First-principles data

1. non-crystalline HfO₂ with 6.7 surface OH groups per square nanometer, reaction OH* + HexSH → C6H13S* + H2O (HexSH = hexanethiol), surface cell area 1.19 nm², p = 10 Pa: transition-state theory on rev-vdW-DF2//r2SCAN+rVV10 (remark: this method missed its lab check on sticking probabilities; a higher saddle may lie on the way; an approximate top, which may be no true saddle; one patch of a glass that a learned potential made) Arrhenius activation energy for reaction from the adsorbed state (250 °C) 0.33 eV, decadic logarithm of the rate coefficient in s⁻¹ for reaction out of the adsorbed state at 250 °C 9.3, log10(k_−1/s⁻¹) for the reverse step at 250 °C 11.6, base-10 logarithm of the reactive sticking coefficient, 250 °C -0.8
2. Ru(0001) with a quarter monolayer of atomic oxygen adsorbed at hcp hollows in a (2×2) arrangement, B atom (bonded to 3 H, and to 3 Ru of the surface) of intact adsorbed BH3, surface concentration Γ = 0.99 nm⁻²: r2SCAN ΔSCF on r2SCAN+rVV10 geometries (remark: not checked against measurements; at best metastable, as a reacted form is lower) B 1s CLS relative to B coordinated to 3 H in an isolated BH₃ molecule, with the pre-adsorption surface work function added -4.32 eV, boron 1s chemical shift (initial-state part, relative to boron bonded to 3 H in BH₃ vapour, after adding the work function of the surface without adsorbates) 0.71 eV, core-hole screening part of ΔE_B(B 1s) relative to B coordinated by 3 H in BH₃(g), with the adsorbate-free work function Φ added -5.03 eV
3. α-cristobalite SiO₂(101) with a single-silanol density of 4.9 nm⁻², band of the Si-C stretch of CH2 bonded to C and Si (mixed with the skeletal bend at Si bonded to C, two Cl and O; symmetric Si-O stretch of O bonded to two Si; one mode per cell) at the reacting site after the step O-H* + Si(nPr)Cl3 → O-Si(nPr)Cl2* + HCl, 1.6 nm² per periodic cell: DFT-PBEsol (remark: not checked against measurements; the product may have lower forms) per-cell infrared absorption intensity for light polarized normal to the surface 0.4 km/mol
4. tetragonal (P42/nmc) HfO2 with Sm on 18.8% of the cation sites and compensating vacancies on 4.69% of the O sites, stress-free, one quasi-random Hf26Sm6O61 cell: hybrid DFT (HSE06) (remark: not checked against measurements; the tetragonal cell is distorted, and is tetragonal only on average; the cell is held, and may deform if free; nearer to cubic than to tetragonal) one third of the trace of the optical dielectric tensor 4.33